Computed values

With rVV10, we obtain for CH5NSe2 (Pc) (at 4 GPa) an average volume per atom of 11.9 Å³/atom.

With B1WC, we obtain for CoPtBr6 (C2/m) (magnetic moments reversed on every other (110) plane) a net magnetic moment μ of 0.00 μ_B/atom.

With r²SCAN, we obtain for PdPt3Sn8 (Pm-3m) (remark: doubtful) a mean density of states in a window of roughly ±0.4 eV centred on E_F of 0.398 states/eV per atom.

Calculations on NbNi (Pmma) (uniaxial [001] strain of -1.2%) with GGA-PBEsol yield a mean density of states in a window of roughly ±0.2 eV centred on E_F of 1.105 states/eV per atom, a Fermi-surface average of v_F of 3.009 10⁵ m/s, a strain energy of 1.292 meV per atom and a σ (uniaxial, tension positive) of -2.481 GPa.

Calculations on CsMg2Cu2As3 (Pmmm) (at 0.5 GPa) with r²SCAN yield a maximum first-shell bond length around magnesium of 2.935 Å and a volume strain ε_V of -1.340 %.

With HSE06+D3, we obtain for Zr2TiS3Se3 (R3) (under uniaxial strain of +1% in the [11-20] direction, other dimensions fixed) a ⟨d_NN⟩ of 2.505 Å, a shortest S–X distance (X in the first shell) of 2.447 Å and a maximum first-shell bond length around sulfur of 2.543 Å.

With LDA, we obtain for AgAu2Sb (P4/mmm) (on the lattice of InAu2Sb) (remark: doubtful) a mean density of states in a window of roughly ±0.2 eV centred on E_F of 0.371 states/eV per atom and a Fermi-surface average of v_F of 10.13 10⁵ m/s.

Calculations on TaV7 (I4/mmm) (at 12 GPa) with HSE yield an average volume per atom of 13.0 Å³/atom.